Within DFT-r2SCAN, Pt_In in ordered In₀.₁₂₅Al₀.₈₇₅N (Cm) (ordered alloy) (remark: the spin is unsure) is found to have a unpaired electrons (charge +3) of 0.0, a unpaired electrons (charge +2) of 1, a unpaired electrons (charge 0) of 3, a unpaired electrons (charge -1) of 2, a unpaired electrons (charge -2) of 1 and a unpaired electrons (charge -3) of 0.0.
W_Al in ordered AlSb₀.₁₂₅As₀.₈₇₅ (F4̄3m) (ordered alloy, 16e Wyckoff site, mixed As3Sb1 coordination shell, average bond length 2.49 Å) was studied in DFT-r2SCAN (remark: the spin is unsure), where its unpaired electrons (charge +1) equals 2, its unpaired electrons (charge 0) equals 3, its local moment on the W atom (charge +1, in its PAW sphere) equals 1.65 μB and its local moment on the W atom (charge 0, in its PAW sphere) equals 2.17 μB.
Within DFT-r2SCAN, Ag on Ga's site in GaAl7N8 (Cm) (an ordered alloy) (remark: the spin is unsure) is found to have a unpaired electrons (charge -1) of 1 and a unpaired electrons (charge -2) of 0.0.
Hf_Si in O4 Si1 Zr1 (I4₁/amd) was studied in DFT-r2SCAN, where its unpaired electrons (charge +3) equals 1, its unpaired electrons (charge +2) equals 0.0 and its unpaired electrons (charge 0) equals 0.0.